According to HSE06, Cs2NaZnF6 in #225 (-0.5% biaxial strain in the (111) plane) has a calculated bandgap energy of 0.00 eV.
According to r²SCAN, Pd6CdSb in #123 has a cell volume per atom of 16.1 Å3/atom.
According to r²SCAN, HgBe3S3Te in #160 has a density of electronic states g(E) within roughly 0.2 eV on either side of the Fermi level of 0.198 states/eV per atom, an elastic modulus C11 of 126.3 GPa, an elastic modulus C12 of 49.49 GPa, an elastic modulus C13 of 6.38 GPa, an elastic modulus C33 of 39.91 GPa and an elastic modulus C44 of -3.61 GPa.
According to r²SCAN, CaInCl6 in Fm-3m has a density of electronic states g(E) within roughly 0.2 eV on either side of the Fermi level of 1.165 states/eV per atom, a G_Hill of 8.71 GPa, a VRH Young's modulus of 23.68 GPa, an elastic modulus C11 of 68.36 GPa, an elastic modulus C12 of 7.78 GPa and an elastic modulus C44 of 2.43 GPa.
At the r²SCAN level, TaVAl6 in #65 shows a cell volume per atom of 15.1 Å3/atom.
According to HSE03, MgIn2Se4 in P-42m has a calculated bandgap energy of 1.90 eV.
At the r²SCAN level, Sc3Ni in #63 shows a unit-cell edge length a of 3.327 Å, a length of lattice vector b of 11.18 Å, a length of lattice vector c of 8.964 Å, a density of 3.856 g/cm³ and an average nearest-neighbor distance of 2.602 Å.
According to GGA-PBEsol, AgCuHgGeSe4 in #40 (-1.2% uniaxial strain along [100]) has a density of electronic states g(E) within roughly 0.4 eV on either side of the Fermi level of 0.385 states/eV per atom, a strain energy Es of 0.467 meV/atom and a uniaxial stress (tension positive) of -0.450 GPa.